Mg-decorated Σ5(001) twist GB in fcc-Cu, substitutional at Cu site, 3.13 solute atoms/nm² by r2SCAN + Landauer transport (remark: this method missed its lab check on pure metals' clean boundaries; may not be converged) -> excess specific resistance relative to the clean boundary 0.026 fΩ m², RA product 0.184 fΩ m², mean electron reflectivity 16.9 %, Landauer conductance per unit cross-sectional area 0.9194 ×10¹⁵ S/m²
hcp Ru (10-12)[1-210] symmetrical tilt grain boundary containing Mg, substitutional at Ru site, 5.84 solute atoms/nm² by PBEsol + Landauer transport (remark: the same calculation in r2SCAN missed its lab check on pure metals' clean boundaries; may not be converged) -> excess specific resistance relative to the clean boundary 0.351 fΩ m², RA product 0.895 fΩ m², mean electron reflectivity 60.8 %, Landauer conductance per unit cross-sectional area 0.6791 ×10¹⁵ S/m²
substitutional Mg on the Ni site at the Σ5(310)[001] symmetric tilt grain boundary of CsCl-type NiAl, segregant areal density 1.29 nm^-2 by r2SCAN + Landauer transport (remark: this method missed its lab check on pure metals' clean boundaries; may not be converged) -> excess specific resistance relative to the clean boundary 0.088 fΩ m², RA product 0.663 fΩ m², mean electron reflectivity 39.9 %, Landauer conductance per unit cross-sectional area 0.6015 ×10¹⁵ S/m²
Ta at the Σ5 (310)[001] symmetric tilt grain boundary in bcc Mo, substitutional at Mo site, 6.37 solute atoms/nm² by LAK + Landauer transport (remark: the same calculation in r2SCAN missed its lab check on pure metals' clean boundaries; the solute hardly binds there; the solute's site lies off the boundary plane; may not be converged) -> excess specific resistance relative to the clean boundary 0.186 fΩ m², RA product 0.889 fΩ m², mean electron reflectivity 51.3 %, Landauer conductance per unit cross-sectional area 0.5770 ×10¹⁵ S/m²